Computed values

Within r2SCAN, Ir₅RhCr₂ in Amm2, orthorhombic is found to have a states at the Fermi level per eV per atom of its element (Cr 3d) of 0.97, a states at the Fermi level per eV per atom of its element (Rh 4d) of 0.66 and a states at the Fermi level per eV per atom of its element (Ir 5d) of 0.59.
Sc₁₀Si₃Sb₃ in P6̄2m, hexagonal was studied in r2SCAN, where its states at the Fermi level per eV per atom of its element (Sc 3d) equals 0.95, its states at the Fermi level per eV per atom of its element (Si 3p) equals 0.064, its states at the Fermi level per eV per atom of its element (Sb 5s) equals 0.005 and its states at the Fermi level per eV per atom of its element (Sb 5p) equals 0.049.
Within r2SCAN+rVV10, BiEuLi in Pnma, orthorhombic is found to have a states at the Fermi level per eV per atom of its element (Eu 5d) of 0.12, a states at the Fermi level per eV per atom of its element (Eu 4f) of 0.14, a states at the Fermi level per eV per atom of its element (Bi 6s) of 0.001 and a states at the Fermi level per eV per atom of its element (Bi 6p) of 0.032.
Within r2SCAN, Nb2MnFe3 in P63/mmc is found to have a states at the Fermi level per eV per atom of its element (Nb 4d) of 0.86, a states at the Fermi level per eV per atom of its element (Mn 3d) of 0.71 and a states at the Fermi level per eV per atom of its element (Fe 3d) of 0.52.
InPd₇P₂Te₂ in I4/mmm, tetragonal was studied in r2SCAN, where its states at the Fermi level per eV per atom of its element (Pd 4d) equals 0.13, its states at the Fermi level per eV per atom of its element (In 5s) equals 0.075, its states at the Fermi level per eV per atom of its element (In 5p) equals 0.19, its states at the Fermi level per eV per atom of its element (P 3p) equals 0.27, its states at the Fermi level per eV per atom of its element (Te 5s) equals 0.020 and its states at the Fermi level per eV per atom of its element (Te 5p) equals 0.52.
BiSrBaF₂ in I4mm, tetragonal was studied in r2SCAN+rVV10, where its states at the Fermi level per eV per atom of its element (Ba 5d) equals 0.084, its states at the Fermi level per eV per atom of its element (Sr 4d) equals 0.072, its states at the Fermi level per eV per atom of its element (Bi 6s) equals 0.012, its states at the Fermi level per eV per atom of its element (Bi 6p) equals 0.58 and its states at the Fermi level per eV per atom of its element (F 2p) equals 0.003.
LaCu2Zn2 in I4/mmm was studied in r2SCAN, where its states at the Fermi level per eV per atom of its element (La 5d) equals 1.26, its states at the Fermi level per eV per atom of its element (La 4f) equals 0.15, its states at the Fermi level per eV per atom of its element (Cu 3d) equals 0.092 and its states at the Fermi level per eV per atom of its element (Zn 3d) equals 0.009.
Within r2SCAN, GaZn₂AuBa in I4mm, tetragonal is found to have a states at the Fermi level per eV per atom of its element (Ba 5d) of 0.83, a states at the Fermi level per eV per atom of its element (Au 5d) of 0.058, a states at the Fermi level per eV per atom of its element (Zn 3d) of 0.008, a states at the Fermi level per eV per atom of its element (Ga 4s) of 0.042 and a states at the Fermi level per eV per atom of its element (Ga 4p) of 0.78.
Within r2SCAN+U, V₄EuCa₃O₁₂ in Pm, monoclinic is found to have a states at the Fermi level per eV per atom of its element (Ca 3d) of 0.005, a states at the Fermi level per eV per atom of its element (Eu 5d) of 0.021, a states at the Fermi level per eV per atom of its element (Eu 4f) of 3.54, a states at the Fermi level per eV per atom of its element (V 3d) of 0.26 and a states at the Fermi level per eV per atom of its element (O 2p) of 0.031.
SnIn₃Rh₄ in I4/mmm, tetragonal was studied in r2SCAN, where its states at the Fermi level per eV per atom of its element (Rh 4d) equals 0.40, its states at the Fermi level per eV per atom of its element (In 5s) equals 0.033, its states at the Fermi level per eV per atom of its element (In 5p) equals 0.16, its states at the Fermi level per eV per atom of its element (Sn 5s) equals 0.053 and its states at the Fermi level per eV per atom of its element (Sn 5p) equals 0.20.
UMn₂Na₂Se₆ in C2/m, monoclinic was studied in r2SCAN+rVV10, where its states at the Fermi level per eV per atom of its element (Mn 3d) equals 0.22, its states at the Fermi level per eV per atom of its element (U 6d) equals 0.030, its states at the Fermi level per eV per atom of its element (U 5f) equals 0.19 and its states at the Fermi level per eV per atom of its element (Se 4p) equals 0.21.
Within r2SCAN, Mo₄NbTa in Cmmm, orthorhombic is found to have a states at the Fermi level per eV per atom of its element (Ta 5d) of 0.32, a states at the Fermi level per eV per atom of its element (Nb 4d) of 0.35 and a states at the Fermi level per eV per atom of its element (Mo 4d) of 0.32.